Calculated properties

- thermal ALD-Ir on Ir(111) (precursor Ir(MeCp)(cod), first reactant HI, second reactant H2), doses: 10 Pa for 2 s then 100 Pa for 10 s then 100 Pa for 10 s, with 5 s purges, cod: 1,5-cyclooctadiene: a mean-field microkinetic model on rev-vdW-DF2 (worse than guessing on published processes) (remark: this model missed its lab check; the model has no sink for the precursor's carbon, so any that stays limits growth; no growth of Ir; that may be false, as this functional puts deposition too far uphill) net Ir growth per cycle (100 °C) 0.00 atoms/nm², net Ir growth per cycle (200 °C) 0.00 atoms/nm²
- IrSi thermal ALD (surface: Si-terminated IrSi(011), axes: b < a < c, pulse 1: Ir(acac)(CO)2, pulse 2: SiH2Cl2), doses: 10 Pa for 2 s then 100 Pa for 10 s, with 5 s purges, acac: acetylacetonate: a mean-field microkinetic model on r2SCAN+rVV10//rev-vdW-DF2 (worse than guessing on published processes) (remark: this model missed its lab check; growth from the precursor alone may be false; the precursor already loosens a ligand as it lands; the model has no sink for the precursor's carbon, so any that stays limits growth; some by-products' volatility is assumed; saturation is unsure, as dense layers rebuild the surface; no growth of IrSi, with solid SiO2 favoured; that may be false, as this functional puts deposition too far uphill; not yet steady) net Ir growth per cycle (200 °C) 0.00 atoms/nm², net Si growth per cycle (200 °C) 0.00 atoms/nm²